Computed values

Within r2SCAN, the 119Sn Mössbauer spectrum of monoclinic Hf4Fe2Sn5 (P2/m, monoclinic) is found to have an average isomer shift relative to CaSnO3 or SnO2 of 1.95 mm/s. The 119Sn Mössbauer spectrum of rhombohedral Mg9Sn5 (R-3, rhombohedral) was studied in r2SCAN, where its average isomer shift relative to CaSnO3 or SnO2 equals 1.91 mm/s. The 119Sn Mössbauer spectrum of orthorhombic BaRhSn4 (Cmcm, orthorhombic) was studied in r2SCAN, where its average isomer shift relative to CaSnO3 or SnO2 equals 2.32 mm/s. The 119Sn Mössbauer spectrum of tetragonal La2RhPt3Sn4 (P-4m2, tetragonal) was studied in r2SCAN, where its average isomer shift relative to CaSnO3 or SnO2 equals 1.58 mm/s. The 119Sn Mössbauer spectrum of rhombohedral CoPtSn4 (R-3m, rhombohedral) was studied in r2SCAN, where its average isomer shift relative to CaSnO3 or SnO2 equals 1.86 mm/s. Within r2SCAN, the 119Sn Mössbauer spectrum of orthorhombic Sr2AuSn6 (Amm2, orthorhombic) is found to have an average isomer shift relative to CaSnO3 or SnO2 of 2.21 mm/s. The 119Sn Mössbauer spectrum of orthorhombic Ni5Ga3Sn2 (Cmcm, orthorhombic) was studied in r2SCAN, where its average isomer shift relative to CaSnO3 or SnO2 equals 1.57 mm/s. Within r2SCAN+rVV10, the 119Sn Mössbauer spectrum of trigonal BiSnSe (P3m1, trigonal) is found to have an average isomer shift relative to CaSnO3 or SnO2 of 3.41 mm/s. The 119Sn Mössbauer spectrum of tetragonal La3YSn12 (P4/mmm, tetragonal) was studied in r2SCAN, where its average isomer shift relative to CaSnO3 or SnO2 equals 2.48 mm/s. Within r2SCAN, the 119Sn Mössbauer spectrum of monoclinic Ba2In2Sn7 (C2/m, monoclinic) is found to have an average isomer shift relative to CaSnO3 or SnO2 of 2.39 mm/s. The 119Sn Mössbauer spectrum of monoclinic La3Co2Sn4 (C2/m, monoclinic) was studied in r2SCAN, where its average isomer shift relative to CaSnO3 or SnO2 equals 1.92 mm/s. The 119Sn Mössbauer spectrum of monoclinic Ba3Ga8Sn3 (C2/m, monoclinic) was studied in r2SCAN, where its average isomer shift relative to CaSnO3 or SnO2 equals 2.24 mm/s. Within r2SCAN, the 119Sn Mössbauer spectrum of tetragonal La2IrPt3Sn4 (P-4m2, tetragonal) is found to have an average isomer shift relative to CaSnO3 or SnO2 of 1.55 mm/s. Within r2SCAN, the 119Sn Mössbauer spectrum of Ba2Pd5Sn3 (Ibam) is found to have an average isomer shift relative to CaSnO3 or SnO2 of 1.90 mm/s. Within r2SCAN+rVV10, the 119Sn Mössbauer spectrum of monoclinic BiSn3Te6 (P21/m, monoclinic) is found to have an average isomer shift relative to CaSnO3 or SnO2 of 2.68 mm/s. The 119Sn Mössbauer spectrum of monoclinic AuSn4Sb2 (C2/m, monoclinic) was studied in r2SCAN+rVV10, where its average isomer shift relative to CaSnO3 or SnO2 equals 2.50 mm/s.